Simulation summary

LAK run on breithauptite (NiSb), r2SCAN structure finished: mean Fermi velocity vF = 8.81 ×10⁵ m/s